{"formula": "Lu3B2N4", "sg": "Immm", "xc": "r²SCAN", "net magnetic moment μ [μ_B/atom]": 0.00}
{"formula": "TlBiSeF2", "sg": "P3m1", "xc": "r2SCAN+rVV10", "net magnetic moment μ [μ_B/atom]": 0.00}
{"formula": "SrCa2MgSi2", "sg": "Pmc21", "xc": "r2SCAN+rVV10", "net magnetic moment μ [μ_B/atom]": 0.00}
{"formula": "HfZr3Sb2", "sg": "P-4m2", "xc": "r²SCAN", "net magnetic moment μ [μ_B/atom]": 0.00}
{"formula": "Ir2S3", "sg": "R-3c", "xc": "r²SCAN", "net magnetic moment μ [μ_B/atom]": 0.00}
{"formula": "Sr2CoH6I", "sg": "R-3m", "xc": "r2SCAN+rVV10", "net magnetic moment μ [μ_B/atom]": 0.00}
{"formula": "TiGe2N4", "sg": "R-3", "xc": "r²SCAN", "net magnetic moment μ [μ_B/atom]": 0.00}
{"formula": "osmium disulfide", "sg": "Pnnm", "xc": "r²SCAN", "net magnetic moment μ [μ_B/atom]": 0.00}
{"formula": "NaSrP", "sg": "P4/nmm", "xc": "r²SCAN", "net magnetic moment μ [μ_B/atom]": 0.00}
{"formula": "BiSbBr2F4", "sg": "P1", "xc": "r2SCAN+rVV10", "net magnetic moment μ [μ_B/atom]": 0.00}
{"formula": "Li3HgCd2Sb3", "sg": "I-4m2", "xc": "r²SCAN", "net magnetic moment μ [μ_B/atom]": 0.00}
{"formula": "RuBe2Ga", "sg": "Fm-3m", "xc": "r²SCAN", "net magnetic moment μ [μ_B/atom]": 0.00}
{"formula": "Ni3Zn2", "sg": "I4/mmm", "xc": "r²SCAN", "net magnetic moment μ [μ_B/atom]": 0.00}
{"formula": "GeI2", "sg": "R-3m", "xc": "r2SCAN+D4", "net magnetic moment μ [μ_B/atom]": 0.00}
{"formula": "LiSr2CuH6", "sg": "Pm-3m", "xc": "r2SCAN+rVV10", "net magnetic moment μ [μ_B/atom]": 0.00}
{"formula": "Li2MnZr2I12", "sg": "P312", "xc": "r2SCAN+rVV10", "net magnetic moment μ [μ_B/atom]": 0.00}
{"formula": "Bi(CO3)F", "sg": "Amm2", "xc": "HSE06", "net magnetic moment μ [μ_B/atom]": 0.00}
{"formula": "RbPd2Se3", "sg": "R-3m", "xc": "optB86b-vdW", "net magnetic moment μ [μ_B/atom]": 0.00}
{"formula": "LiDyTi2O6", "sg": "Pmn21", "xc": "r²SCAN", "remark": "4f moments left out", "net magnetic moment μ [μ_B/atom]": 0.00}
{"formula": "Dy3BiGe3S12", "sg": "P1", "xc": "r²SCAN", "remark": "4f moments left out", "net magnetic moment μ [μ_B/atom]": 0.00}
{"formula": "Li3Tl", "sg": "Fm-3m", "xc": "r²SCAN", "net magnetic moment μ [μ_B/atom]": 0.00}
{"formula": "indium(I) bromide", "sg": "Cmcm", "xc": "r²SCAN", "net magnetic moment μ [μ_B/atom]": 0.00}
{"formula": "KCd(CO3)F", "sg": "P-6m2", "xc": "r²SCAN", "net magnetic moment μ [μ_B/atom]": 0.00}
{"formula": "AgCaCl3", "sg": "Cmcm", "xc": "r²SCAN", "net magnetic moment μ [μ_B/atom]": 0.00}
{"formula": "ilmenite TiSnO3", "xc": "r²SCAN", "net magnetic moment μ [μ_B/atom]": 0.00}
{"formula": "BiB3S6", "sg": "P21/c", "xc": "r2SCAN+rVV10", "net magnetic moment μ [μ_B/atom]": 0.00}
{"formula": "Ti3Sn4Ge2F24", "sg": "C2", "xc": "rev-vdW-DF2", "net magnetic moment μ [μ_B/atom]": 0.00}
{"formula": "Na6MgCH4I8", "sg": "Imm2", "xc": "r²SCAN", "net magnetic moment μ [μ_B/atom]": 0.00}
{"formula": "Sr4Cl5F3", "sg": "Pm", "xc": "r²SCAN", "net magnetic moment μ [μ_B/atom]": 0.00}
{"formula": "La9Pt7", "sg": "R-3", "xc": "r²SCAN", "net magnetic moment μ [μ_B/atom]": 0.00}
{"formula": "ThHfN2F2", "sg": "P21", "xc": "HSE06", "net magnetic moment μ [μ_B/atom]": 0.00}
{"formula": "Th2RuZn", "sg": "Fm-3m", "xc": "r²SCAN", "net magnetic moment μ [μ_B/atom]": 0.00}